O vacancy near the Al2O3/Ga-terminated GaAs(001) interface, 4.7 Å into the amorphous Al2O3 from interface 2, the lower cation-terminated (001) face of GaAs against Al2O3, at a site bonded to 4 Al / HISS (remark: one site in one model; shallow levels aren't counted; includes a wider rearrangement of the stack; a lower structure may be missing) / equilibrium charge state with E_F = E_VBM of GaAs: 2 e / stable charge state at the CBM of GaAs: 0.00 e